{"compound": "aqueous cleavage of the Si-O bond of Si(OSiH3)2(O⁻)-OSiH3 (a cluster model of SiO2 in an alkali) by acid hydrolysis with H3O⁺", "system": "plus 3 explicit H2O, etchant conc. 1 M, proceeding associatively", "method": "B3LYP-D4/C-PCM", "remark": "this method missed its lab check", "Gibbs energy rise at 25 °C (between the two points that set ωB97M-V's barrier) [kJ/mol]": 82.3}
{"compound": "Ir(111) with one fcc-bound O atom per four top-layer Ir atoms (2×2 periodicity)", "system": "Cr atom (in C4CrO4; bonded to 4 C, and to 3 Ir of the surface) of reacted Cr(CO)6 (split into C4CrO4 (on Ir), CO2 (with O from the slab, with no bond to the surface) and CO (on Ir)), adsorbed at an areal density of 0.98/nm²", "method": "r2SCAN ΔSCF on r2SCAN+rVV10 geometries", "remark": "its lab check passed, but had no case like this; its calibration, in a metal, may not carry over; other products may be lower; less sure for a transition metal in a compound", "core-level Cr 2p3/2 binding energy (from the Fermi level, calibrated to one measured line) [eV]": 574.06}
{"compound": "sapphire (Al2O3)", "system": "pair made of an Y dopant on an Al site and a Ga dopant on an Al site (Y_Al–Ga_Al), charge -1, spin 1/2, about C1 symmetry, nucleus: Ga with 4 O at 1.88 to 2.23 Å, part of the defect and with the most spin", "method": "r2SCAN on HSE06 geometries", "remark": "this charge is never the stable one; the isotropic part lacks core polarization; in a test radical the isotropic part was over 25% off the all-electron value", "isotropic ⁶⁹Ga hyperfine coupling a [MHz]": 7165, "axial ⁶⁹Ga hyperfine coupling b (A∥ = a + 2b) [MHz]": 38.3}
{"compound": "rhombohedral BaTiO3", "space_group": "R3m, no. 160", "system": "Ir dopant on a Ti site (Ir_Ti)", "method": "r²SCAN", "Bader charge of the Ir atom (defect charge -1) [e]": 1.51}
{"compound": "Ga vacancy near the interface of an Al2O3 layer on a GaN(0001) substrate", "system": "3.4 Å inside GaN from interface 1, Al2O3/GaN on the (0001) Ga face", "method": "r²SCAN", "remark": "one site in one model; the defect moves or rebonds away from this site; includes a wider rearrangement of the stack; the same calculation in HSE06 missed its lab check", "transition level above valence band of GaN (+3/+2) [eV]": 0.88, "transition level above valence band of GaN (+2/-3) [eV]": 1.28}
{"compound": "RuO2", "space_group": "P42/mnm, no. 136", "system": "rutile-type structure, shear on (110) along [001], other stresses relaxed", "method": "r²SCAN", "remark": "run without spin, though a magnetic state lies lower at the highest stress; past the peak, where the crystal may have given way; past the first instability in r2SCAN", "volume change (at 29.3% shear strain) [%]": 0.7}
{"compound": "interstitial Ga near the interface of amorphous HfO2 on amorphous In3GaZn2O8", "system": "3.5 Å into the amorphous HfO2 from interface 1, bonded to 5 O at charge +3, bonded to 1 Hf + 3 O at charge +1", "method": "HSE", "remark": "one site in one model; this method missed its lab check", "isotropic Ga-69 hyperfine coupling of the atom with the most spin (charge state +2) [MHz]": 4071.6}
{"compound": "unsaturated bond on a Si atom bonded to three C atoms, close to the interface of Al2O3 on 4H-SiC(0001)", "system": "0.9 Å into the 4H-SiC from interface 1, the Si face, (0001), of 4H-SiC against Al2O3, total charge +1, reaction: Si-H → bare Si + H in a nearby bond", "method": "r²SCAN", "remark": "one path at one site in one model; the end is hardly a minimum; the same calculation in HSE06 missed its lab check", "energy of the final state relative to the neutral passivated site alone and a hole at the valence edge of 4H-SiC [eV]": 2.47}
{"compound": "a-In2O3", "system": "O atom (neighbours In at 2.07 Å (which has 5 O), In at 2.12 Å (6 O), In at 2.20 Å (5 O); 2.66 Å from the defect) at interstitial H (charge -1; as H on metal; nearest metals In at 1.8 Å, In at 2.0 Å, In at 2.9 Å, In at 3.1 Å and In at 3.1 Å)", "method": "r²SCAN", "remark": "not checked against measurements; a learned potential made the glass; usually not the lowest form at this charge; includes a lasting rearrangement of the glass; without the cell's charged background, about 0.2 eV higher per unit of positive charge; with the core hole its sign may differ", "initial-state O 1s binding-energy shift (relative to its element's mean in the defect-free film) [eV]": -0.36, "initial-state O 1s binding-energy shift (relative to the same atom without the defect) [eV]": -0.48}
{"compound": "AbBcBbA BcCaCcB to AbBcBbA CaAbAaC sliding transition of a parallel WSi2N4 bilayer", "system": "compressed along the stacking direction at 1 GPa, stacking written bottom first, anions in caps", "method": "rev-vdW-DF2", "remark": "not checked against measurements", "energy of a shear domain wall (Frenkel-Kontorova model) [eV/nm]": 1.792, "energy of a tensile domain wall (Frenkel-Kontorova model) [eV/nm]": 2.986, "width of a tensile domain wall (Frenkel-Kontorova model) [nm]": 10.86}
{"compound": "low-cristobalite SiO2 (101) facet terminated by single silanols at 4.9/nm²", "system": "C atom (in C6H18SbSi2Sn; bonded to 3 H and Si; one of 6 alike) of the adsorbed product of the step O-SnCl* + Sb(SiMe3)3 → O-Sn(Sb(SiMe3)2)* + SiMe3Cl (earlier: SnCl2 binds at O-H and loses Cl as HCl), adsorbed at an areal density of 0.61/nm²", "method": "r2SCAN ΔSCF on r2SCAN+rVV10 geometries", "remark": "its lab check passed, but had no case like this; the product may have lower forms; less sure, as electrons probably drifted into a level that the hole pulls down", "core-level C 1s binding energy (from the vacuum level of the adsorbate-free surface, calibrated to one measured line) [eV]": 289.35}
{"compound": "gas-phase dissociative ionization e⁻ + MoCpCl(CO) → MoCp(CO)⁺ + Cl + 2 e⁻", "method": "CCSD(T)//ωB97X-D3(BJ)", "remark": "not checked against measurements; some of this molecule's thresholds have a large triples correction", "thermochemical threshold energy at 0 K [eV]": 10.96}